Computed values

| formula | case | functional | remark | result |
|---|---|---|---|---|
| uncovered Rh(111) surface | reaction C5H5* + H* → CpH (ligand's removal by adsorbed hydrogen; following CpH → C5H5* + H*), 0.99 nm² cell | r2SCAN+rVV10 | r2SCAN+rVV10's magnetism here may be an artefact | Bader charge of the reacting H atom at the transition state 0.04 e |
| m-ZrO2(-111) hydroxylated with 4.5 bridging OH nm⁻² | reaction O-H* + Mo(NMe2)4 → O-Mo(NMe2)3* + HNMe2 (Mo(NMe2)4 = tetrakis(dimethylamido)molybdenum), 1.33 nm² cell | r2SCAN+rVV10 | its electronic state is in doubt | Bader charge of the reacting H atom at the transition state 0.55 e; Bader charge of the reacting Mo atom at the transition state 1.90 e; Bader charge of the reacting N atom at the transition state -1.16 e |
| a-Si3N4 slab terminated by NH2 (4.3 nm⁻²) and NH (4.3 nm⁻²) | reaction N-H* + SiMe2(nBu)(NMe2) → N-SiMe2(nBu)* + HNMe2 (SiMe2(nBu)(NMe2) = butyl(dimethylamino)dimethylsilane), 2.33 nm² cell | r2SCAN+rVV10 | one patch of a glass that a learned potential made; the slab has a lower form | Bader charge of the reacting H atom at the transition state 0.47 e; Bader charge of the reacting Si atom at the transition state 2.93 e |
| amorphous Al2O3 with 7.2 OH/nm² | reaction O-H* + AlMe2(OiPr) → O-AlMe2* + iPrOH (AlMe2(OiPr) = isopropoxodimethylaluminium) at a full inhibitor layer of (dimethylamino)trimethylsilane (bound by SiMe3(NMe2) + H* → SiC3H9* + C2H7N; 2.7 per nm²), 1.11 nm² cell | r2SCAN+rVV10 | one patch of a glass that a learned potential made; the slab has a lower form | Bader charge of the reacting H atom at the transition state 0.62 e; Bader charge of the reacting Al atom at the transition state 2.45 e |
| amorphous HfO2 with 6.7 OH per nm² | reaction [C4H9N]H* + HfCp(NMe2)3 → [C4H9N]Hf(C5H5)(NMe2)2* + HNMe2 (HfCp(NMe2)3 = (cyclopentadienyl)tris(dimethylamido)hafnium) at a full inhibitor layer of butylamine (bound by BuNH2 + OH* → C4H10N* + H2O; 4.2 per nm²), 1.19 nm² cell | r2SCAN+rVV10 | one patch of a glass that a learned potential made | Bader charge of the reacting H atom at the transition state 0.45 e; Bader charge of the reacting Hf atom at the transition state 2.39 e |
| uncovered W(110) surface | reaction C5H5* + H* → CpH (ligand's removal by adsorbed hydrogen; following CpH → C5H5* + H*), 1.13 nm² cell | r2SCAN+rVV10 | - | Bader charge of the reacting H atom at the transition state -0.16 e |
| TiN(111), with a full layer of NH in the places of the next N | reaction N-H* + HfCl4 → N-HfCl3* + HCl (first ligand exchange), 0.93 nm² cell | r2SCAN+rVV10 | - | Bader charge of the reacting H atom at the transition state 0.40 e; Bader charge of the reacting Hf atom at the transition state 2.49 e; Bader charge of the reacting Cl atom at the transition state -0.53 e |
| bare AlN(10-10) | etch step *NH2 + *NH → *N + NH3(g) (NH3 forming from NH2 and a neighbouring NH; once the site has reacted with 3 HCl), 0.93 nm² cell | r2SCAN+rVV10 | - | Bader charge of the reacting H atom at the transition state 0.42 e |